Computed values

Task: estimate the r2SCAN+rVV10 result for HfI4 adsorbed on a full inhibitor layer of acetylacetone (enol) (bound by Hacac + NH2* → C5H7O2* + NH3; 3.4 per nm²) on amorphous Si₃N₄ with 4.3×10¹⁴ cm⁻² NH₂ and 4.3×10¹⁴ cm⁻² NH (A = 1.16 nm² per cell) (remark: one patch of a glass that a learned potential made; the slab has a lower form).
Answer: shortest distance from the molecule's Hf to an inhibitor's O 2.09 Å, height of the precursor's Hf above the undisturbed layer's top heavy atom 2.1 Å and net Bader charge of the adsorbed molecule -0.05 e